DFT results

We ran LAK ΔSCF on r2SCAN geometries on a Zn atom (neighbours O at 1.99, 2.01, 2.10 and 2.11 Å; H at 1.82 Å; nearest metal Zn at 2.92 Å; 1.82 Å from the defect) at interstitial H (charge -1; as H on metal; nearest metals Zn at 1.8 Å, In at 1.9 Å, Zn at 2.8 Å, Ga at 3.0 Å and Zn at 3.2 Å) in In-Ga-Zn oxide (amorphous, 1:2:1 metal atomic ratio) (remark: not checked against measurements; a learned potential made the glass; usually not the lowest form at this charge; includes a lasting rearrangement of the glass; without the cell's charged background, about 0.2 eV higher per unit of positive charge) and found that its ΔE_B(Zn 2p) with respect to the pristine-film Zn average is -0.47 eV. We ran HSE06 on a Pt_Si center in α-quartz silicon dioxide [P3₂21, #154] (lowest-energy configuration for each charge state) (remark: a doubtful state; not checked against measurements) and found that its acceptor ionization energy (0/-1) is 3.27 eV. We ran rev-vdW-DF2//r2SCAN+rVV10 on the reaction H(g) + Cl* → HCl(g) (abstraction by a radical) at a surface Si atom on Cl-covered Si(111) (1.15 nm² cell) (remark: not checked against measurements) and found that its adsorption energy before reaction (negative if bound) is -0.06 eV, its E(separated products) − E(separated reactants) is -0.52 eV, its energy of reaction from isolated reactants to adsorbed products, before any product desorbs is -0.78 eV and its energy needed to release the adsorbed product into the gas phase is 0.26 eV. We ran HSE06 on r2SCAN geometries on an In atom (neighbours O at 2.06, 2.06, 2.11, 2.13 and 2.23 Å; H at 2.11 Å; nearest metal Zn at 3.11 Å; 2.11 Å from the defect) at interstitial H (charge 0; as H on metal; nearest metals In at 2.1 Å, In at 2.7 Å, In at 2.8 Å, Zn at 3.0 Å and In at 3.4 Å) in low-density amorphous structure of InGaZnO₄ at 5.53 grams per cubic centimetre (remark: a learned potential made the glass; this method's Ga and In couplings were 30 to 70% too small in two measured radicals; the isotropic part lacks core polarization; this form is never the stable one in HSE06) and found that its isotropic hyperfine interaction with the indium-115 nucleus is -247 MHz, its principal ¹¹⁵In hyperfine coupling constant of least magnitude is -223 MHz, its ¹¹⁵In A-tensor principal value (middle by absolute value) is -257 MHz and its principal ¹¹⁵In hyperfine coupling constant of greatest magnitude is -262 MHz. We ran transition-state theory on ωB97M-V//r2SCAN+rVV10 on H2 adsorbed on a full inhibitor layer of trichloro(propyl)silane (bound by Si(nPr)Cl3 + H* → SiC3H7Cl2* + HCl; 2.7 per nm²) on amorphous Al₂O₃ surface with an OH density of 7.2 nm⁻² (A = 1.11 nm² per cell) (remark: r2SCAN+rVV10 missed its lab check on layers' densities and losses; one patch of a glass that a learned potential made; the slab has a lower form) and found that its Arrhenius activation energy for molecular desorption (250 °C) is 0.05 eV, its common logarithm of k_des in s⁻¹ for the molecularly adsorbed species leaving intact at 150 °C is 12.1, its common logarithm of k_des in s⁻¹ for the molecularly adsorbed species leaving intact at 250 °C is 12.2, its common logarithm of k_des in s⁻¹ for the molecularly adsorbed species leaving intact at 350 °C is 12.3 and its common logarithm of k_des in s⁻¹ for the molecularly adsorbed species leaving intact at 450 °C is 12.3. When the reaction O-H* + MoO2Cl2 → O-MoO2Cl* + HCl at a full inhibitor layer of acetylacetone (enol) (bound by Hacac + OH* → C5H7O2* + H2O; 3.0 per nm²) on hydroxylated monoclinic ZrO2(-111), with 4.5 bridging OH per nm² (1.33 nm² cell) is calculated with ωB97M-V//r2SCAN+rVV10 (remark: not checked against measurements), the transition-state energy relative to the separated reactants is 0.33 eV, the ΔE‡ (from the adsorbed state) is 1.27 eV, the shift of the transition-state energy by the inhibitor, inhibited less uninhibited surface, each at its best site is 2.48 eV, the ΔE_rxn (separated reactants → adsorbed products) is -0.58 eV and the E(separated products) − E(separated reactants) is -0.12 eV. We ran r2SCAN+rVV10 on SiH₂ adsorbed on Ru(0001) precovered with 1 ML H in fcc hollows (not dissociated, surface concentration 0.99E14 cm-2) (remark: a bond of the surface opens) and found that its sum of the net atomic Bader charges over the adsorbate is 0.75 e and its ΔΦ_ads is -0.20 eV. We ran scalar-relativistic r2SCAN on an isolated Ne⁰–Cl⁰ atom pair (lowest state found, a positive value means Cl is the positive end of the dipole) and found that its electric dipole moment at an internuclear distance of 0.9 Å is -1.84 D, its electric dipole moment at an internuclear distance of 1 Å is -1.74 D, its electric dipole moment at an internuclear distance of 1.1 Å is -1.89 D, its electric dipole moment at an internuclear distance of 1.2 Å is -2.39 D, its electric dipole moment at an internuclear distance of 1.3 Å is -2.94 D and its electric dipole moment at an internuclear distance of 1.4 Å is -2.94 D. We ran harmonic transition-state theory on RPBE//rev-vdW-DF2 on the reaction MoO2I2* → MoO2I* + I* on Mo(110) (remark: it probably has a faster way to split) and found that its log10 of the forward rate constant in s⁻¹ at 200 °C is 9.2, its log10 of the forward rate constant in s⁻¹ at 300 °C is 9.8, its log10 of the forward rate constant in s⁻¹ at 400 °C is 10.3 and its log10 of the probability of reaction per surface impingement from the gas at 300 °C is 0.0. When CH2C(O)CCHCHC adsorbed on Rh(211) is calculated with rev-vdW-DF2 (remark: this method missed its lab check), the formation energy E_f with respect to gaseous CH₄, H₂O and H₂ is 5.42 eV. When (Mg_Ga + H) near the a-SiO₂/a-InGaZnO₄ interface (model 2) (3.9 Å deep in a-InGaZnO₄, measured from interface 1) is calculated with HISS (remark: one site in one model; a metastable level in HSE06; the glass itself may hold the carrier; the same calculation in HSE06 missed its lab check), the (+1/0) charge transition level above the a-InGaZnO₄ VBM is 0.94 eV. When the polar o-phase of HfO₂ (Pca2₁) (ε_biax = 0%, (111) film, monodomain, axes: 1 long, 3 along P (P = 0 in fluorite)) is calculated with PBEsol (remark: not checked against measurements), the stiffness tensor element c44 is 92 GPa, the stiffness tensor element c55 is 93 GPa and the stiffness tensor element c66 is 135 GPa.